We ran AM05 on B2CPt2Y in I4/mmm, #139 and found that its electronic DOS in a window of about ±0.4 eV centered on the Fermi energy is 0.317 states/eV per atom.
We ran DFT-PBEsol on a mercury dopant on a gold site (Hg_Au) in AuLiP2 in C2/m, #12 (1-in-12 replacement) (remark: doubtful) and found that its substitutional energy is 0.40 eV.
When a Fe4MgRh5(1 1 0) slab in P4/mmm, #123 (thickness t = 6.3 Å) is calculated with DFT-PBEsol, the E_surf is 2.17 J/m2.
We ran PET-OMat-S (machine-learned potential) on a cobalt dopant on a platinum site (Co_Pt) in In2Pt in Fm-3m, #225 (1-in-8 replacement) and found that its substitutional energy is 1.78 eV.
When La3Pd8Cu in Cm is calculated with hybrid DFT (HSE06), the electronic DOS in a window of about ±0.4 eV centered on the Fermi energy is 0.295 states/eV per atom.
We ran r2SCAN-L on neutral scandium on the silver site (Sc_Ag) in AgScZn2 in Fm-3m, #225 (supercell size: 32 atoms, reference: pure elements) (remark: doubtful: it includes the strain energy of another functional's geometry) and found that its energy of formation is -0.06 eV.
When a Co2Cu4NiPt(11-20) slab in P3m1, #156 (thickness t = 3.8 Å) is calculated with HISS, the electronic DOS in a window of about ±0.2 eV centered on the Fermi energy is 0.189 states/eV per atom, the degree of spin polarisation around E_F is -7.65 % and the largest on-site spin moment is 2.019 Bohr magnetons.
When the (001) surface of V4Rh in C2/m (13.1 Å film) is calculated with hybrid DFT (HSE06), the calculated energy gap is 0.00 eV.
When a t-HfO2(1 0 0) slab (thickness t = 3.6 Å) is calculated with PBE0@PBE, the electron affinity χ is 1.38 eV. In the lab, HfO2 (phase not stated) shows an electron affinity of 2.7 eV.
When Co substituting for Zn in Ba2ZnO3 in C2/c (1 in 4) is calculated with DFT (r2SCAN), the total magnetic moment per cell is 3 Bohr magnetons and the largest on-site spin moment is 2.418 Bohr magnetons.
We ran hybrid DFT (HSE06) on a neutral Cu vacancy (site 1 of 3) in ZrCu7Al5 in C2 (26-atom cell, from the pure elements) (remark: doubtful: it includes the strain energy of another functional's geometry) and found that its energy of formation is 1.60 eV.
We ran DFT-PBEsol on a Co2Ge2Zr(1 0 0) slab in I4/mmm, #139 (thickness t = 3.8 Å) and found that its electronic DOS in a window of about ±0.2 eV centered on the Fermi energy is 0.928 states/eV per atom.